DFT results

Compound	Case	Functional	Remark	Surface energy (mean of both faces, relative to the crystal and free H2O at 0 K) [J m-2]	Reaction energy per H2O taken up by the bare film (negative if exothermic) [eV]
m-ZrO2 (001) slab in vacuum (P21/c, 6 cation layers)	adsorbate density 4 H2O/27 Å² on each face	one-shot HSE06 on r²SCAN+rVV10 orbitals and geometries	the same calculation in r2SCAN+rVV10 missed its lab check	-0.67	-0.899